First-principles data

According to DFT-PBE, TaSbNbAsO10 (space group #38) (remark: doubtful: the cell and its end members may not have kept one structure) has a mixing energy relative to Ta2NbAsO10 and Sb2NbAsO10 in the Amm2 structure of -2.051 meV per atom.